The 99Ru Mössbauer spectrum of orthorhombic CaHfRu6B4 (Pmmm) was studied in DFT-r2SCAN, where its mean IS (vs. metallic Ru) equals -0.16 mm/s. Within DFT-r2SCAN, the 99Ru Mössbauer spectrum of tetragonal Ta2Ru5B2As (P4/mbm) is found to have a mean IS (vs. metallic Ru) of -0.27 mm/s. The 99Ru Mössbauer spectrum of Zr2Ru3Bi2 (R3m) was studied in DFT-r2SCAN, where its mean IS (vs. metallic Ru) equals -0.59 mm/s. The 99Ru Mössbauer spectrum of Ru3Rh (P-6m2) was studied in DFT-r2SCAN, where its mean IS (vs. metallic Ru) equals 0.02 mm/s. The 99Ru Mössbauer spectrum of orthorhombic BiRu2O7 (I212121) was studied in DFT-r2SCAN, where its mean IS (vs. metallic Ru) equals 0.03 mm/s. Within DFT-r2SCAN, the 99Ru Mössbauer spectrum of Zr4Ru3Pd (Pmmm) is found to have a mean IS (vs. metallic Ru) of -0.01 mm/s. Within DFT-r2SCAN, the 99Ru Mössbauer spectrum of orthorhombic Y5TaRu6 (Immm) is found to have a mean IS (vs. metallic Ru) of -0.16 mm/s. Within DFT-r2SCAN, the 99Ru Mössbauer spectrum of tetragonal Sc4Ru3Si (P4/mmm) is found to have a mean IS (vs. metallic Ru) of -0.13 mm/s. The 99Ru Mössbauer spectrum of monoclinic Ru5Pt7 (Cm) was studied in DFT-r2SCAN, where its mean IS (vs. metallic Ru) equals -0.19 mm/s. Within DFT-r2SCAN, the 99Ru Mössbauer spectrum of hexagonal Ba4SrRu3O12 (P63mc) is found to have a mean IS (vs. metallic Ru) of -0.04 mm/s. The 99Ru Mössbauer spectrum of orthorhombic Ru2Ir (Pnma) was studied in DFT-r2SCAN, where its mean IS (vs. metallic Ru) equals -0.07 mm/s. The 99Ru Mössbauer spectrum of tetragonal YRu2Ga2 (I4/mmm) was studied in DFT-r2SCAN, where its mean IS (vs. metallic Ru) equals -0.26 mm/s.